DFT results

crystal; system; theory; remark; ¹⁷O quadrupole coupling constant (C_Q) [MHz]
am-InGaZnO4; "O atom (bonded to 2 In, 1 Ga and 1 Zn; 3.25 Å from the defect) at an O vacancy holding one H (charge +1; as H on metal; the missing O was bonded to 1 Ga and 3 Zn; nearest metals Zn at 1.8 Å, Zn at 1.9 Å, Zn at 2.6 Å, Ga at 3.0 Å and In at 3.4 Å)"; HSE06 on r2SCAN geometries; "such values missed their lab check; a learned potential made the glass"; 2.27